DFT results

Task: estimate the HSE06 hybrid DFT result for neutral Mg_Al in MgAu₈Al₂ [P1̄] (cell size N_atoms = 33).
Answer: electronic DOS in a window of about ±0.4 eV centered on the Fermi energy 0.212 states/eV per atom

Q: What does r2SCAN meta-GGA give for CoPd₂Cu₃Sn₂ [Pmmm]?
A: The electronic DOS in a window of about ±0.4 eV centered on the Fermi energy is 0.565 states/eV per atom.

Q: What does DFT (PBEsol) give for neutral La_Rh in La₂RhSi₃ [P6/mmm] (cell size N_atoms = 24)?
A: The electronic DOS in a window of about ±0.4 eV centered on the Fermi energy is 0.470 states/eV per atom.

Q: What does HSE06 hybrid DFT give for Sb substituting for W in W [Im-3m] (1 in 32)?
A: The electronic DOS in a window of about ±0.4 eV centered on the Fermi energy is 0.342 states/eV per atom.

Task: estimate the r2SCAN+SOC result for Sr₅Tl₃ [Fmmm].
Answer: electronic DOS in a window of about ±0.4 eV centered on the Fermi energy 0.916 states/eV per atom

Task: estimate the HSE06 hybrid DFT result for SrPd₂SiAs [I4mm].
Answer: electronic DOS in a window of about ±0.4 eV centered on the Fermi energy 0.369 states/eV per atom

Q: What does OFR2 give for a neutral Ta-on-Al antisite in YTaAl [P4/nmm] (24-atom cell)?
A: The electronic DOS in a window of about ±0.4 eV centered on the Fermi energy is 0.925 states/eV per atom.

Q: What does DFT (PBEsol) give for neutral Cᵢ in RuPt₄NiGe₄ [Amm2] (cell size N_atoms = 30)?
A: The electronic DOS in a window of about ±0.4 eV centered on the Fermi energy is 0.452 states/eV per atom.

Task: estimate the AM05 result for Ta8Nb4Si4C15P [P3m1].
Answer: electronic DOS in a window of about ±0.4 eV centered on the Fermi energy 0.390 states/eV per atom

Task: estimate the r2SCAN meta-GGA result for neutral V_Se (site 2 of 2) in Pt₄SSe₂Te₅ [P3m1] (cell size N_atoms = 36).
Answer: electronic DOS in a window of about ±0.4 eV centered on the Fermi energy 0.371 states/eV per atom

Q: What does r2SCAN+D4 give for BaLa₅S₈ [I4̄]?
A: The electronic DOS in a window of about ±0.4 eV centered on the Fermi energy is 0.611 states/eV per atom.

Task: estimate the MS-B86bl result for SrGa₆ [P4/mmm].
Answer: electronic DOS in a window of about ±0.4 eV centered on the Fermi energy 0.302 states/eV per atom

Q: What does r2SCAN+SOC give for Ta_Nb (3-fold site) in NbN [P6̄2m] (1 out of 18)?
A: The electronic DOS in a window of about ±0.4 eV centered on the Fermi energy is 0.137 states/eV per atom.

Task: estimate the DFT-LDA result for Zr₃TaSe₈ [R3̄m].
Answer: electronic DOS in a window of about ±0.4 eV centered on the Fermi energy 0.330 states/eV per atom

Q: What does DFT (PBEsol) give for Fe_Ni (15-fold site) in Ni₅B₃ [Fmmm] (1 out of 20)?
A: The electronic DOS in a window of about ±0.4 eV centered on the Fermi energy is 0.525 states/eV per atom, the spin polarization near the Fermi level is -3.10 %, the net magnetic moment of the simulation cell (spin only) is 0.867 μB and the largest on-site spin moment is 0.879 μB.

Task: estimate the vdW-DF3-opt2 result for a neutral Ag vacancy in Mg2Y3Ag [P4/mmm] (24-atom cell).
Answer: electronic DOS in a window of about ±0.4 eV centered on the Fermi energy 1.076 states/eV per atom

Task: estimate the r2SCAN meta-GGA result for Nb_Ta (4-fold site) in Ta₃Si [P1] (1 out of 24).
Answer: electronic DOS in a window of about ±0.4 eV centered on the Fermi energy 0.610 states/eV per atom

Q: What does HSE06 hybrid DFT give for Cd substituting for Ag in Sr5PtAg2 [C2/c] (12.5% Cd)?
A: The electronic DOS in a window of about ±0.4 eV centered on the Fermi energy is 0.527 states/eV per atom.

Q: What does SG4 give for NbTi₂Si₂C₅ [P3m1]?
A: The electronic DOS in a window of about ±0.4 eV centered on the Fermi energy is 0.315 states/eV per atom.

Task: estimate the r2SCAN meta-GGA result for neutral Oᵢ in CaPtP [P2₁3] (cell size N_atoms = 24).
Answer: electronic DOS in a window of about ±0.4 eV centered on the Fermi energy 0.327 states/eV per atom

Q: What does DFT (PBEsol) give for L12 MnPt₃ [Pm3̄m]?
A: The electronic DOS in a window of about ±0.4 eV centered on the Fermi energy is 0.844 states/eV per atom, the spin polarization near the Fermi level is 37.17 % and the largest on-site spin moment is 3.768 μB.
Experiment gives MnPt3 (Pm-3m) an ordered moment of 3.6 μB (for Mn).

Q: What does r2SCAN+D3(BJ)-ATM+SOC give for Pt_Ru in B2 RuSi (1 out of 16) (remark: doubtful)?
A: The electronic DOS in a window of about ±0.4 eV centered on the Fermi energy is 0.309 states/eV per atom.

Q: What does r2SCAN meta-GGA give for La_Sr in Ba₅Sr₄Ca₄ [P1̄] (1 out of 8)?
A: The electronic DOS in a window of about ±0.4 eV centered on the Fermi energy is 1.373 states/eV per atom.

Task: estimate the HSE03 result for a neutral Co vacancy in Hf2V3Co [R-3m] (24-atom cell) (remark: doubtful: the average over energy may be far from the value at the Fermi level itself, and can even change the other way).
Answer: electronic DOS in a window of about ±0.4 eV centered on the Fermi energy 0.922 states/eV per atom